[r2SCAN+rVV10] pristine tungsten (110) substrate, surface W atom (bonded to H and 10 W, and to C of the adsorbate; level with the adsorbate-free surface's top heavy atom; one of 2 alike) beside intact adsorbed MgCp2, adsorbed at an areal density of 0.88/nm² (remark: partly dissociated, with a bond stretched by over 18%): r(W-H) = 2.03 angstrom, shortest W–W bond = 2.65 angstrom, longest W-W bond distance = 3.21 angstrom, substrate–adsorbate bond distance d(W–C) = 2.29 angstrom